Simulation summary

an O vacancy with added F near the interface of amorphous HfO2 on amorphous In2O3, 2.4 Å into the amorphous In2O3 from interface 1 by r2SCAN meta-GGA (remark: one site in one model; shallow levels aren't counted) → equilibrium charge state over the entire bandgap of amorphous In₂O₃ 1 e